Computed values

1. Cs6CuZnCl10 (I-42m): DFT-PBEsol enthalpy of formation -1.67 eV atom⁻¹
2. SnGe2SeTe2 (Imm2), (001)-plane biaxial strain: +3.6%, cell clamped out of plane: MACE-MPA-0 (machine-learned potential) energy relative to the unstrained structure 20.53 meV per atom, average in-plane stress (σ_xx + σ_yy)/2 (tensile > 0) 2.974 GPa
3. NaLi7O4 (Cm), +1% biaxial strain in the (010) plane: DFT-PBE energy relative to the unstrained structure 0.746 meV per atom, average in-plane stress (σ_xx + σ_yy)/2 (tensile > 0) 1.250 GPa
4. Be2Ti (Fd-3m), 9 GPa: PET-OMat-S (machine-learned potential) mean atomic volume 10.4 Å³ per atom
5. ZrSnN2Cl2, sheet, biaxial strain ε_∥ = -2%: HSE06@PBE CBM depth below vacuum 5.02 eV
6. ordered ZnSe0.5Te0.5 (P-4m2): Stillinger-Weber (force field) Debye temperature (elastic) 272.3 K
7. MnFe2PtGe2 (P3m1): MACE-MPA-0 (machine-learned potential) enthalpy of formation -0.16 eV atom⁻¹
8. γ-CuBr (F-43m): DFT-r2SCAN Poisson's ratio ν_H in the Hill approximation 0.402, longitudinal wave velocity of the polycrystalline aggregate 3.518 km/s, shear sound speed (polycrystalline) 1.425 km/s, Debye temperature (elastic) 169.5 K [experiment: longitudinal speed of sound 3.33 km/s (single crystal, low temperature, resonant Brillouin scattering), Debye temperature 207 K (300 K)]
9. α-ditantalum carbide, -2.4% biaxial strain parallel to (0001): DFT (LDA) lowest zone-center optical phonon frequency (negative if imaginary) 134.6 cm⁻¹
10. ilmenite-type magnesium metagermanate (R-3): DFT-PBEsol enthalpy of formation -2.24 eV atom⁻¹ [experiment: MgGeO3 (phase not stated): formation enthalpy -1208.3 kJ/mol, or -2.5046 eV/atom (298 K)]
11. potassium acid fluoride (KHF2) (I4/mcm), -0.75% [100] uniaxial strain: DFT-PBE electron effective mass 0.57 m₀
12. Hg2STe (P3m1), +2% uniaxial strain along [0001]: DFT-PBEsol mean atomic volume 30.1 Å³ per atom